Simulation summary

Within PET-OMat-S (machine-learned potential), the (10-10) surface of WN (P63mc) (5.0 Å film) (remark: doubtful: the cells may differ in a second way, such as a distortion that only some of them made, so their differences needn't come from the stated change) is found to have a γ_surf of 0.9 J m-2.